First-principles data

ScCu2GaO4 (space group P-3m1) / PBEsol / ΔEf -1.90 eV per atom
ordered Cd0.375Zn0.625O (space group Amm2), on the lattice of Mg3Zn5O8 / LDA / average distance from each atom to its closest neighbor 1.933 Å / mean distance between the cadmium site and the 4 closest atoms 2.103 Å
ordered Mg0.25Zn0.75O (space group Cm), +1.2% biaxial strain in the (100) plane / PBEsol / maximum distance from Zn to its first-shell neighbors 1.999 Å / strain perpendicular to the (100) plane -1.321 %
SnSi3CGe3 (space group Pm) / PBEsol / volume per atom 19.7 A^3/atom
ordered Ba0.5Sr0.5TiO3 (space group P4/mmm), +3% biaxial strain in the (001) plane / LDA / electron effective mass 0.57 mₑ
ordered LiTa0.5Nb0.5S3 (space group R3) / optB86b-vdW / electron effective mass 0.55 mₑ
hcp Au (space group P63/mmc), -1.6% biaxial strain in the (11-20) plane / EAM (force field) (remark: without LO-TO splitting) / maximum zone-center phonon frequency (no LO-TO splitting) 139 1/cm
ordered In0.5Ga0.5P (space group P3m1), +1.6% biaxial strain in the (0001) plane / GFN1-xTB (tight binding) / wavenumber of the lowest-lying optical phonon at the Brillouin zone centre (negative if imaginary) 55.56 1/cm